When the reaction Si4H10(g) → Si2H5* + Si2H5* (dissociative adsorption) at the two atoms of one dimer (bare Ge and bare Ge) on Ge(001)-(2×1) with all other surface sites capped by H (in-plane supercell area 2.56 nm²) is calculated with rev-vdW-DF2//r2SCAN+rVV10 (remark: not checked against measurements), the adsorption energy prior to reaction, negative for binding is -0.61 eV and the overall reaction energy, from the separated reactants to the product is -1.96 eV.

When the reaction O-H* + Hf(NO3)4 → O-Hf(NO3)3* + HNO3 on TiN(111) with a full monolayer of O at the next-layer N lattice sites and 1/3 ML H bonded to O (surface cell area 0.93 nm², p = 10 Pa) is calculated with transition-state theory on r2SCAN+rVV10 (remark: this method missed its lab check on sticking probabilities; a lower path may exist), the log10 of the reverse rate constant in s⁻¹ at 250 °C is 11.5 and the log10 of the reaction probability at 250 °C is -1.1.

When gaseous InFCl2 (name: dichlorofluoroindium) is calculated with ωB97X-D3(BJ), the In-F internuclear distance is 1.928 Å, the distance between the central In atom and a coordinating Cl atom is 2.277 Å, the Cl–In–Cl valence angle is 124 degrees and the θ_Cl-In-F is 118 degrees.

We ran LAK + Boltzmann transport with a constant mean free path on BiRe2O6 [C2/c] (r²SCAN geometry, b < c < a setting) (remark: the same calculation in r2SCAN missed its lab check; so anisotropic that a polycrystal's value can lie far from the mean) and found that its orientationally averaged weak-field ordinary Hall coefficient at 295 K is -7.95 ×10⁻¹⁰ m³/C.

We ran GGA-PBEsol on the band of the antisymmetric deformation of SiH3 bonded to Si (2 modes per cell) at the reacting site after the step Si2H6(g) → Si2H5* + H* (at two bonded surface atoms (bare Si and bare Si)) on H/Si(110) (H-capped everywhere but the reacting site) (1.3 nm² per periodic cell) (remark: the product may have lower forms) and found that its mean harmonic wavenumber weighted by IR intensity is 887 cm-1.

When interstitial C at the (8 -9 1 5)/(4 -3 -1 -15) asymmetric grain boundary (86°) of hcp Ru (rank 1 among 84 sites, lowest MLIP energy first, solute density 0.97 nm⁻²) is calculated with RPBE (remark: not checked against measurements), the binding energy relative to the solute's most stable bulk Ru site, negative when bound is -1.43 eV.

We ran binary-encounter-Bethe (BEB) theory on Hartree-Fock orbitals with an ωB97M-V threshold on gaseous BCl(NEtMe) (name: chloro(ethylmethylamido)boron) (remark: not checked against measurements) and found that its total electron-impact ionization cross section at 50 eV is 13.9 Å², its total electron-impact ionization cross section at 70 eV is 14.8 Å², its total electron-impact ionization cross section at 100 eV is 14.4 Å², its total electron-impact ionization cross section at 200 eV is 11.4 Å², its total electron-impact ionization cross section at 500 eV is 6.65 Å² and its total electron-impact ionization cross section at 1000 eV is 4.02 Å².

We ran HSE06 on P incorporated on the Si sublattice in hafnon (HfSiO4) (charge -2, spin 1/2, about C1 symmetry, nucleus: O with 1 Si at 1.66 Å and 2 Hf at 2.06 to 2.30 Å, 2.88 Å from the atom with the most spin) (remark: this charge is never the stable one) and found that its ¹⁷O isotropic hyperfine coupling constant is -13.7 MHz, its anisotropic part b of the ¹⁷O hyperfine interaction (A∥ = a_iso + 2b) is -2.00 MHz, its e²qQ/h for ¹⁷O is 3.24 MHz, its EFG asymmetry parameter η is 0.82, its atomic spin population (Voronoi partitioning) is 0.016 electrons and its atomic s spin population ρs (PAW sphere) is 0.001 electrons.

We ran r2SCAN-D4/SMD//B3LYP-D4 on the aqueous cleavage of the Si-F bond of Si(OSiH3)2(OH)-F (a cluster model of fluorinated SiO2) by water (associative route in pure H₂O, 3 explicit waters in addition to the reactants) (remark: this method missed its lab check; the change with temperature is unreliable) and found that its log10 of the reaction rate per bond in 1/s from the Eyring equation for pure water at 80 °C is 3.2 and its log10 of the reaction rate per bond in 1/s from the Eyring equation for pure water at 160 °C is 3.2.

When an O atom (neighbours Ga at 1.82 Å (which has 5 O), Ga at 2.05 Å (4 O), In at 2.21 Å (4 O); 2.05 Å from the defect) at an O vacancy holding one H (charge -1; as H on metal; the missing O was bonded to 3 Ga; nearest metals Ga at 1.8 Å, Ga at 2.0 Å, Ga at 2.3 Å, In at 2.8 Å and Ga at 2.9 Å) in amorphous InGaZnO_x (In/Ga/Zn molar ratio 1/4/1) is calculated with HSE06 on r2SCAN geometries (remark: such values missed their lab check; a learned potential made the glass; metals trap two of the electrons, and in HSE06 such forms are almost never as stable as charge +1; includes a lasting rearrangement of the glass; the sign means little, as η is near 1), the C_Q(¹⁷O) is -2.91 MHz and the EFG asymmetry parameter η is 0.93.

When a C atom (in CH3; bonded to 3 H, and to 2 Ru of the surface) of reacted GaMe3 (split into CH3Ga (on Ru), CH3 (on Ru) and CH3 (on Al and Ru)) on clean RuAl(110) (coverage = 1.00/nm2) is calculated with r2SCAN+rVV10 (remark: other products may be lower), the smallest bonded C–H distance is 1.09 Å, the longest C-H bond distance is 1.18 Å, the closest C–Ru contact distance to the surface is 2.21 Å, the maximum bond length r_max(C–Ru_surf) is 2.35 Å and the vertical position with respect to the top non-H surface atom prior to adsorption is 1.9 Å.

We ran HSE06 on r2SCAN geometries on a Zn atom (bonded to 4 O; 2.49 Å from the defect) at an O vacancy (charge +2; the missing O was bonded to 2 Ga and 1 Zn; nearest metals Ga at 1.6 Å, Zn at 1.9 Å, Zn at 2.5 Å, Ga at 2.8 Å and Zn at 3.1 Å) in a-InGaZnO4 (remark: such values missed their lab check; a learned potential made the glass; includes a lasting rearrangement of the glass) and found that its nuclear quadrupole coupling constant C_Q of ⁶⁷Zn is 18.1 MHz.